Within HSE06, cubic NaCaP (F-43m, cubic) is found to have a computed direct band gap of 2.76 eV.